DFT results

wurtzite ZnTe in P63mc, +0.5% biaxial strain in the (0001) plane | GGA-PBE | strain energy: 0.361 meV atom⁻¹ | ⟨σ_∥⟩ (tension positive): 0.467 GPa
In3AlGaN5 in Cm | MACE-MPA-0 (machine-learned potential) | formation energy: -0.33 eV/atom
ordered Sn0.2Si0.3Ge0.5 in I-4m2, #119 | SCAN | calculated band gap: 0.30 eV
SSe7SnW3 in P3m1, #156, -0.8% equibiaxial strain in (0001) | PBE+D3(BJ) | near-Fermi-level density of states (DOS, window half-width ≈ 0.4 eV): 0.167 states/eV per atom | strain energy: 1.607 meV atom⁻¹ | ⟨σ_∥⟩ (tension positive): -1.680 GPa
Mg4ScY3 in Im-3m, #229 | GGA-PBE | frequency of the lowest Γ-point optical mode (negative values denote imaginary frequencies): 54.92 cm-1
Al2TaTi in P4/mmm, #123 | BLYP (remark: doubtful) | Fermi velocity averaged over the Fermi surface: 3.817 10⁵ m/s
ordered W0.75Mo0.25S0.5Te1.5 in Pm, #6, ε = -3.6% along [100], all other strain components zero | r²SCAN+D3(BJ) | near-Fermi-level density of states (DOS, window half-width ≈ 0.4 eV): 0.220 states/eV per atom | strain energy: 18.69 meV atom⁻¹ | uniaxial stress (tension positive): -6.943 GPa
Mg2O3Zn in P-3m1, #164, under biaxial strain of +2.4% in the (0001) plane, other dimensions fixed | PET-OMAD-S+D3(BJ) (machine-learned potential) | strain energy: 14.32 meV atom⁻¹ | ⟨σ_∥⟩ (tension positive): 9.523 GPa
O4SnZr in Cmmm, #65 | GGA-PBEsol | frequency of the lowest Γ-point optical mode (negative values denote imaginary frequencies): 118.2 cm-1
IrRu in Pm-3m, #221 | DFT-LDA (remark: doubtful) | formation energy: 0.67 eV/atom
Hf2MgO5 in Cmcm, #63, +1.5% strain applied along the [001] axis | GGA-PBEsol | unit-cell edge length a: 3.925 angstrom | cell length b: 10.22 angstrom | lattice constant c: 10.51 angstrom | theoretical density: 7.265 g cm⁻³ | average nearest-neighbour interatomic distance: 2.009 angstrom | minimum first-shell coordination distance d_min of Mg: 2.006 angstrom
ordered AlP0.5As0.5 in Pmm2, #25 | r²SCAN+D3(BJ) | calculated band gap: 1.73 eV